DFT results

transition-state theory on r2SCAN+rVV10 run on amorphous La2Si2O7 network, reaction Si-O + H2O → Si-OH + H-O of one molecule with one Si-O bond, for a representative 1.6 Å bond between the Si under attack (bound to 4 O) and the leaving-group O (bound to 1 Si and 2 La, at 124° and 134° to the bond) (remark: not checked against measurements; a learned potential made the glass; other bonds change too; the search is unsure in glasses with a metal; the highest of 3 saddles; includes the molecule's move from another atom, where it may react more easily; rough, as the saddle's unstable mode wasn't resolved; a higher saddle may lie on the way; no tunnelling or back reaction) finished: log10 of the rate constant in s⁻¹ from the pre-reaction complex at 400 °C = 0.5, log10 of the rate constant in s⁻¹ from the pre-reaction complex at 900 °C = 5.9
r2SCAN + Boltzmann transport with a constant relaxation time run on Y2Au2In in No. 127, crystal structure from r2SCAN (remark: this method missed its lab check on Hall coefficients for a constant mean free path; the mean Hall coefficient's sign depends on the scattering that is assumed; so anisotropic that a polycrystal's value can lie far from the mean) finished: ordinary Hall effect (OHE) coefficient in a weak a-axis magnetic field at 295 K (negative for electrons) = -0.926 ×10⁻¹⁰ m³/C, low-field ordinary Hall coefficient RH at 295 K for B ∥ c = -2.48 ×10⁻¹⁰ m³/C, low-field ordinary Hall constant at 295 K, averaged over field directions (positive if hole-like) = -1.45 ×10⁻¹⁰ m³/C
rev-vdW-DF2 run on the reaction ScHBr2* + H* → ScBr2* + H2* on Al/Sc-terminated Al3Sc(111) (remark: this method missed its lab check; the saddle is only one stage's, and another may be higher; DFT didn't follow the whole path) finished: activation energy relative to the separately adsorbed reactants = 0.86 eV
ωB97M-V//ωB97X-D3(BJ) run on gaseous Rh(NH3), name: amminerhodium finished: spin multiplicity of the ground state = 2
optB88-vdW on rev-vdW-DF2 geometries run on clean cobalt (0001) surface, ordered monolayer of the phosphonic acid C8H19O3P (R-PO(OH)2 → RPO3H* + ½ H2, R = octyl), grafting density 3.81 molecules/nm², 1 per simulation cell (remark: not checked against measurements; uncertain by about 0.2 μB) finished: adsorption-induced change in the spin magnetic moment of the ferromagnetic slab = 0.1 μB per molecule
DD-RSH-CAM run on zinc-blende ZnTe, Zr substituting for Zn (remark: spin-orbit coupling matters here, and is left out; less sure for a partly filled d or f shell) finished: (+1/+2) thermodynamic transition level above the valence band edge = 0.79 eV, (+1/+2) thermodynamic transition level below the conduction band edge = 2.01 eV, (0/+1) thermodynamic transition level above the valence band edge = 1.45 eV, (0/+1) thermodynamic transition level below the conduction band edge = 1.35 eV, (-1/0) thermodynamic transition level above the valence band edge = 2.24 eV, (-1/0) thermodynamic transition level below the conduction band edge = 0.57 eV
r2SCAN+rVV10 on r2SCAN geometries run on a-SiO2 surface at a free OH coverage of 1.4 per nm², recoil ejection of O from the surface, O sitting 0.64 Å below the top atom, 2-fold coordinated to substrate Si, kicked straight out along the normal, lateral cell area 1.45 nm², 0 K (remark: not checked against measurements; a learned potential made the glass) finished: energy required to fully detach neutral O without re-optimisation of any atomic positions = 9.33 eV
r²SCAN run on amorphous oxide with a metal composition of In:Ga:Zn = 2:1:2, O atom (bonded to 2 In and 1 Zn; 3.60 Å from the defect) at an O vacancy holding one H (charge +1; as H on metal; the missing O was bonded to 2 In and 2 Zn; nearest metals In at 2.1 Å, In at 2.3 Å, Zn at 2.5 Å, Zn at 3.1 Å and In at 3.7 Å) (remark: not checked against measurements; a learned potential made the glass; without the cell's charged background, about 0.2 eV higher per unit of positive charge; with the core hole its sign may differ) finished: initial-state contribution to the O 1s binding energy shift from the average over O atoms in the defect-free film = -0.45 eV, initial-state O 1s core-level shift (CLS) from the same atom's binding energy in the pristine structure = 0.10 eV
r2SCAN+rVV10//rev-vdW-DF2 run on the reaction RuCl2(CO)* → RuCl2* + CO* on Al-terminated RuAl(100) (remark: the same calculation in rev-vdW-DF2 missed its lab check; the saddle has no imaginary mode on a rigid slab) finished: transition-state energy relative to the adsorbed reactant = 2.21 eV
LAK on r2SCAN geometries run on amorphous InGaZnO4, O atom (bonded to 1 In, 1 Ga and 2 Zn; 3.18 Å from the defect) at an O vacancy (charge +2; the missing O was bonded to 1 Ga and 2 Zn; nearest metals Zn at 2.0 Å, Zn at 2.0 Å, Ga at 2.6 Å, Ga at 2.9 Å and In at 3.7 Å) (remark: such values missed their lab check; a learned potential made the glass; includes a lasting rearrangement of the glass) finished: ¹⁷O quadrupole coupling C_Q (eQV_zz/h) = -3.04 MHz
HSE06 ΔSCF on r2SCAN+rVV10 geometries run on bare (001) surface of monoclinic HfO2, Cl atom (in BCl2; bonded to B, and to 2 Hf of the surface) of reacted BCl3 (split into BCl2 (on Hf and O) and Cl (on Hf)), adsorbed at a surface density of 0.95 × 10¹⁴ per cm² (remark: not checked against measurements; the surface is metastable, as it has a lower form; other products may be lower) finished: ΔBE(Cl 2p3/2) vs. Cl bonded to B in BCl3(g) = -1.81 eV
r2SCAN+rVV10 with HSE06 band edges run on ZB indium(III) phosphide, interstitial Co atom (remark: a lower state may be missing; a charge may not be stable; unreliable, as a larger cell changes the relaxation energy greatly) finished: lattice relaxation energy for electron capture by the +2 charge state = 0.23 eV, mean phonon energy ħω for electron capture at q = +2 = 25 meV
scalar-relativistic MP2 run on pair of neutral Co and Lu atoms in vacuum, pair energy minus the sum of the isolated-atom energies, lowest state found (remark: not checked against measurements; less sure, as one determinant describes the pair poorly) finished: energy relative to the separated atoms at R = 0.8 Å = 363.6 eV, energy relative to the separated atoms at R = 0.9 Å = 203.9 eV, energy relative to the separated atoms at R = 1 Å = 116.7 eV, energy relative to the separated atoms at R = 1.1 Å = 66.64 eV
PBEsol ΔSCF on r2SCAN geometries run on beta-silicon nitride in No. 176, Se substituting for N, charge -3, on the N site with 3 Si at 1.73 to 1.74 Å, atom: Si with 3 N at 1.93 to 2.00 Å, 1 Se at 2.30 Å and 2 Si at 2.47 Å, 1.2 Å from the defect (remark: such values missed their lab check; the frozen core may make Si's shifts 10 to 20% too large) finished: Si 2p core-level shift relative to the perfect crystal = -2.53 eV
r2SCAN+rVV10 run on GaAs(110) (clean surface), C atom (in C6H18HfN3; bonded to 3 H and N; one of 6 alike) of the adsorbed product of the step Hf(NMe2)4 → Hf(NMe2)3* + NMe2*, adsorbed at a surface density of 0.74 × 10¹⁴ per cm² (remark: the product may have lower forms) finished: C-H bond distance = 1.10 Å, C-N bond distance = 1.45 Å, z coordinate relative to the highest non-hydrogen atom of the slab without adsorbate = 2.0 Å
detailed balance with unit sticking on RPBE//rev-vdW-DF2 run on CH3 on Hf/N-terminated HfN(100) (remark: the same calculation in rev-vdW-DF2 missed its lab check on binding energies; the program warned about an electronic state) finished: log10 of the thermal desorption rate constant k_des in s⁻¹ at 200 °C = -6.9, log10 of the thermal desorption rate constant k_des in s⁻¹ at 300 °C = -3.1, log10 of the thermal desorption rate constant k_des in s⁻¹ at 400 °C = -0.4